Q: What does r2SCAN give for tetragonal Au2Zr in I4/mmm (remark: the magnetic order is undecided)?
A: The maximum magnetic moment on an individual atom is 0.22 μB, the volume magnetization μ0M is 0.00 T, the magnitude of the spin polarisation P at the Fermi energy is 0.00 % and the energy gain of the FM state over the most stable alternative spin configuration is -1 meV per magnetic atom.

Q: What does r2SCAN+rVV10 give for a (100)-oriented surface of Sc2ZnSe4 spinel (remark: may be polar)?
A: The surface energy γ is 0.78 J m⁻².

Q: What does r2SCAN give for the (210) surface of HfCoP in Pnma (no spin)?
A: The surface energy γ is 1.98 J m⁻².

Task: estimate the HSEsol result for monoclinic Zn16Cd7Mg8PoTe32 in Cm (nonmagnetic calculation).
Answer: mean atomic volume 30.9 A^3/atom